First-principles data

* gallium(III) arsenide in F-43m, ordered alloy formed by replacing 1 out of every 8 Ga atoms with Mn, F-43m Ga7MnAs8 cell, zero net charge, (111)[11-2] shear deformation with all other strains free to relax: DFT (r2SCAN) Ga-As bond length (most elongated bond of this type) under a shear strain of 0% 2.463 angstrom, Ga-As bond length (most elongated bond of this type) under a shear strain of 1.4% 2.463 angstrom, Ga-As bond length (most elongated bond of this type) under a shear strain of 3.5% 2.464 angstrom, Ga-As bond length (most elongated bond of this type) under a shear strain of 7% 2.467 angstrom, Ga-As bond length (most elongated bond of this type) under a shear strain of 10.5% 2.472 angstrom, Ga-As bond length (most elongated bond of this type) under a shear strain of 14% 2.478 angstrom